1,3-dimethylimidazol-2-ylidene adsorbed on Si0.5Ge0.5(100)-(2×1), with one H on each dimer atom, coverage 0.82 per nm², reacted: C5H9N2 (with H from the surface, unbound) / rev-vdW-DF2//r²SCAN+rVV10 (remark: not checked against measurements; one random arrangement of the alloy; other products may be lower) / reaction energy for chemisorption from the gas, with reaction at the surface (negative = exothermic) -1.22 eV
C<sub>2</sub>H<sub>2</sub> on hydroxylated α-cristobalite SiO<sub>2</sub>(101) with 4.9 Q3 silanols per nm², coverage 0.61 per nm², reacted: C2H3O (with OH from the surface, on Si) / r²SCAN+rVV10 (remark: this method missed its lab check; other products may be lower) / reaction energy for chemisorption from the gas, with reaction at the surface (negative = exothermic) -0.78 eV
SiMe2Cl2 adsorbed on bare Si(100), with buckled dimers (p(2×2)), coverage 0.85 per nm², reacted: split into SiC2H6Cl (on Si) and Cl (on Si), 1 Si-Cl bond opened / HSE06-D3//r²SCAN+rVV10 (remark: the same calculation in r2SCAN+rVV10 missed its lab check; other products may be lower) / reaction energy for chemisorption from the gas, with reaction at the surface (negative = exothermic) -2.63 eV
Ta(NMe2)5 adsorbed on hydroxylated monoclinic HfO2(-111), with 2.3 terminal OH and 2.3 bridging OH per nm², coverage 0.76 per nm², reacted: TaC10H31N5 (with H from the surface, on Hf and O) / rev-vdW-DF2//r²SCAN+rVV10 (remark: not checked against measurements; other products may be lower) / reaction energy for chemisorption from the gas, with reaction at the surface (negative = exothermic) -1.86 eV
H<sub>2</sub>S/α-Al<sub>2</sub>O<sub>3</sub>(0001) adsorption system, bare surface, coverage 0.73 per nm², reacted: split into SH (on Al) and H (on O), 1 S-H bond opened / ωB97M-V//r²SCAN+rVV10 (remark: not checked against measurements; other products may be lower) / reaction energy for chemisorption from the gas, with reaction at the surface (negative = exothermic) -1.57 eV
Hf(OEt)4 adsorbed on Ru(0001), with a full layer of H in fcc hollows, coverage 0.63 per nm², reacted: HfC8H21O4 (with H from the surface, on Ru) / rev-vdW-DF2 (remark: not checked against measurements; counts from the monomer, though the vapour can be largely dimers; other products may be lower) / reaction energy for chemisorption from the gas, with reaction at the surface (negative = exothermic) -0.88 eV
SiH<sub>2</sub> on p(2×2)-O/Ir(111), 0.25 ML O in fcc hollows, coverage 0.98 per nm², reacted: split into SiH (on Ir and O) and H (on Ir), 1 Si-H bond opened / vdW-DF2 (remark: not checked against measurements; other products may be lower) / reaction energy for chemisorption from the gas, with reaction at the surface (negative = exothermic) -4.13 eV
SiHMe3 adsorbed on bare amorphous InGaZnO4, coverage 0.86 per nm², reacted: split into SiC3H9 (on O) and H (on O), 1 Si-H bond opened / r²SCAN+rVV10 (remark: not checked against measurements; electrons probably enter the slab's conduction band, so it's sensitive to the cell and method; one small patch, and a learned potential made the glass; other products may be lower) / reaction energy for chemisorption from the gas, with reaction at the surface (negative = exothermic) -1.76 eV
Hf(OtBu)4 adsorbed on hydroxylated anatase TiO2(001), with 4.7 terminal OH per nm², coverage 0.39 per nm², reacted: HfC16H37O4 (with H from the surface, on O) / r²SCAN+rVV10 (remark: not checked against measurements; the real surface's reconstruction is left out; other products may be lower) / reaction energy for chemisorption from the gas, with reaction at the surface (negative = exothermic) -1.72 eV
hexafluorobutadiene adsorbed on amorphous Si3N4 with 4.3 NH2 and 4.3 NH per nm², coverage 0.86 per nm², reacted: split into C4F5 (on N) and F (on Si), 1 C-F bond opened / ωB97M-V//r²SCAN+rVV10 (remark: not checked against measurements; one small patch, and a learned potential made the glass; the surface is metastable, as it has a lower form; other products may be lower) / reaction energy for chemisorption from the gas, with reaction at the surface (negative = exothermic) -2.56 eV
acetylacetone (enol) adsorbed on hydroxylated monoclinic ZrO2(-111), with 4.5 bridging OH per nm², coverage 0.75 per nm², reacted: split into C5H7O2 (on Zr) and H (on O), 1 O-H bond opened / rev-vdW-DF2//r²SCAN+rVV10 (remark: not checked against measurements; other products may be lower) / reaction energy for chemisorption from the gas, with reaction at the surface (negative = exothermic) -1.48 eV
AsH<sub>3</sub>/β-Ga<sub>2</sub>O<sub>3</sub>(010) (clean surface), coverage 0.73 per nm², reacted: split into AsH2 (on Ga) and H (on O), 1 As-H bond opened / ωB97M-V//r²SCAN+rVV10 (remark: not checked against measurements; the surface is metastable, as it has a lower form; other products may be lower) / reaction energy for chemisorption from the gas, with reaction at the surface (negative = exothermic) -2.34 eV